When trigonal V2Sn3S6Se4 (space group P3m1, #156) is calculated with MACE-MPA-0 (machine-learned potential) (remark: doubtful: it includes the strain energy of another functional's geometry), the formation energy from the elements is -0.46 eV atom⁻¹.

When tetragonal CrFe5Al4 (space group P4/mmm, #123) is calculated with LDA, the formation energy from the elements is -0.37 eV atom⁻¹.

When Cu2Al2SiGeSe8 (space group C2) is calculated with PBEsol, the formation energy from the elements is -0.49 eV atom⁻¹.

We ran HSE06 on tetragonal Ta4W5 (space group I4/mmm, #139) and found that its formation energy from the elements is -0.07 eV atom⁻¹.